HSE06 hybrid DFT run on Dy4B4O11F2(1 0 0) (space group No. 15), terminated by O over B2O, from the bulk band edges (remark: 4f levels left out) finished: valence band maximum below the vacuum level = 8.4 eV
HSE06 hybrid DFT run on In2GeSe4(1 1 0) (space group No. 12), terminated by Se over In, from the bulk band edges finished: valence band maximum below the vacuum level = 5.3 eV
r2SCAN meta-GGA run on La4PdO7(0 1 0) (space group No. 12), terminated by La4PdO7 over La4PdO7, from the bulk band edges finished: valence band maximum below the vacuum level = 4.0 eV
r2SCAN meta-GGA run on SrCuAs (space group P63/mmc), (0001) surface, ending in half a plane of Sr over CuAs, from the bulk band edges (remark: The ionisation energy lies outside the usual range, so it may be wrong) finished: valence band maximum below the vacuum level = 1.7 eV